Simulation summary

crystal	symmetry	functional	remark	result
Al$_{3}$NAsSb	P3m1, No. 156	PET-OMat-S (machine-learned potential)	without LO-TO splitting	top optical phonon 649 cm-1
FeSi-type RuGe	-	DFT (PBE)	-	shear modulus (Hill average) 77.60 GPa; Young's modulus (Hill average) 202.3 GPa; elastic constant C11 232.8 GPa; elastic constant C12 140.7 GPa; elastic constant C44 110.0 GPa